DFT results

Within r2SCAN meta-GGA, the (100) facet of tetragonal Pt4Ni3Sn intermetallic (I4/mmm, No. 139) (3.9 Å slab) is found to have a DOS near EF (about ±0.2 eV) of 0.751 states/eV per atom, a spin polarization P close to the Fermi level of -47.25 % and a largest local magnetic moment (spin contribution) of 1.122 μ_B.
rhombohedral sodium strontium thallium chloride NaSr2TlCl6 (R3, No. 146) was studied in HSE06 hybrid DFT, where its theoretical largest Eg near the Fermi energy equals 5.429 eV and its theoretical HOMO-LUMO gap equals 5.429 eV.
cubic copper indium titanium selenide Cu3InTiSe4 (P-43m, No. 215) was studied in M06-SX, where its theoretical Eg equals 2.28 eV.
The (10-11) facet of trigonal Ti2V4W3 intermetallic (P-3m1, No. 164) (10.2 Å slab) was studied in r2SCAN+D3(BJ) (remark: doubtful), where its vacuum work function equals 3.67 eV.
Within HSE06 hybrid DFT, the (110) facet of cubic MgPdAuZn intermetallic (F-43m, No. 216) (11.1 Å slab) is found to have a theoretical Eg of 0.00 eV.
VOF2 (Cc) was studied in DFT (PBEsol), where its largest local magnetic moment (spin contribution) equals 0.772 μ_B.
Within r2SCAN+rVV10, the neutral nickel vacancy (VNi) (site 1 of 2) in hexagonal yttrium nickel telluride Y2Ni2Te (P-6m2, No. 187) (35-atom supercell, elemental reference states) (remark: doubtful: it includes the strain energy of another functional's geometry) is found to have a ΔEf of 1.10 eV.
The neutral tantalum vacancy (VTa) in orthorhombic tantalum nickel phosphide TaNiP (Pnma, No. 62) (24-atom supercell) was studied in HSE06 hybrid DFT, where its DOS near EF (about ±0.4 eV) equals 0.311 states/eV per atom.
Ta5Ti3C8 (C2/m) was studied in r2SCAN meta-GGA, where its DOS near EF (about ±0.4 eV) equals 0.292 states/eV per atom.
An atomically thin sheet of monoclinic HfSeTe (Cm, No. 8) (number of layers: 1) was studied in r2SCAN+D3(BJ), where its nearest-neighbor distance averaged over all atoms equals 2.734 Å, its geometric thickness (center to center of the outermost atoms) equals 3.709 Å, its cell length a equals 3.877 Å and its b lattice parameter equals 33.51 Å.
Substitutional manganese on the platinum site (MnPt) in tetragonal PtPdCuSn intermetallic (I-4m2, No. 119) (1-in-8 replacement) was studied in r2SCAN meta-GGA, where its substitutional energy equals 0.75 eV.
monoclinic CsRbH2BrCl3 (C2, No. 5) was studied in HSE06 hybrid DFT, where its V/N equals 30.8 Å³/atom.
Within rev-vdW-DF2, the orthorhombic RuPdGeSi (010) surface (Pmn21, No. 31) (11.3 Å slab) (remark: doubtful: it includes the strain energy of another functional's geometry) is found to have a surface energy per unit area of 2.17 J m⁻².
A neutral nickel antisite on the germanium site (NiGe) in rhombohedral NiIn2GeO6 (R3, No. 146) (40-atom supercell, elemental reference states) was studied in DFT (PBEsol), where its ΔEf equals 2.72 eV.
Within DFT (PBEsol), substitutional silicon on the magnesium site (SiMg) (4-fold site) in majindeite (Mg2Mo3O8) (1-in-4 replacement) (remark: doubtful: this method may have relaxed the cell to another structure than the given one) is found to have a DOS near EF (about ±0.4 eV) of 0.179 states/eV per atom.
Within HSE06 hybrid DFT, a slab cut parallel to the (100) plane of strontium zinc arsenide SrZn2As2 (roughly 8 angstroms thick, using the ordered phase's crystallographic axes, outermost arsenic atoms replaced by bismuth) is found to have a theoretical Eg of 0.00 eV.